DFT results

Task: estimate the r2SCAN meta-GGA result for a neutral Se monovacancy in Chevrel-phase MgMo3Se4 (No. 2) (Se-rich).
Answer: defect formation energy 3.31 eV

Q: What does r2SCAN meta-GGA give for YPtSbO6 (No. 163)?
A: The crystallographic density D_x is 7.26 g cm⁻³, the decomposition energy (negative if stable) is -6 meV atom⁻¹ and the cohesive energy E_c is 5.23 eV per atom.

Q: What does r²SCAN+rVV10 give for CsY2AgSe4 (Cmcm)?
A: The B_0 is 48 GPa.

Task: estimate the r²SCAN+rVV10 result for HfP2S6 (P42/m).
Answer: calculated bandgap energy 2.11 eV

Task: estimate the r²SCAN+rVV10 result for the (112) surface of Na5Bi4S9 (No. 139).
Answer: E_surf 0.45 J m⁻²

Task: estimate the r2SCAN meta-GGA result for HfTa2C3 (No. 186).
Answer: magnetic moment 0.00 Bohr magnetons per atom

Task: estimate the r²SCAN+rVV10 result for the (001) surface of Cs7Ca2H11 (No. 139).
Answer: IP 3.38 eV

Experimentally, CuAlSe2 (I-42d) has a band gap of 2.67 eV (direct).
Task: estimate the HSE06 hybrid DFT result for chalcopyrite CuAlSe2.
Answer: calculated E_g (direct) 2.33 eV